Computed values

Cu3Au-type La3In | DFT (LDA) | D(E) averaged from about 0.2 eV below to about 0.2 eV above E_F: 1.276 states/eV per atom | average electron speed at the Fermi level: 3.398 10⁵ m/s | shear modulus (VRH average): 20.47 GPa | Young's modulus E in the Hill approximation: 53.40 GPa | c11: 64.67 GPa | c12: 35.95 GPa